Computed values

formula, method, relative energy E_rel (reference: R-3m structure) [meV per atom]
zinc-blende SiGe, PBE, 8.38